DFT-PBE gives LuIn2Bi2As (space group P-6m2) a density of states within about 0.2 eV of the Fermi level of 0.053 states/eV per atom.